W(CO)6 on hydroxylated w-ZnO(0001) with 5.6 bridge-bonded OH per nm², molecularly adsorbed at 0.92 per nm²
functional: HSE06-D3//r2SCAN+rVV10
remark: not checked against measurements; the slab has an unscreened polarization field; a bond of the surface opens
E_ads (negative for stable adsorption): -1.63 eV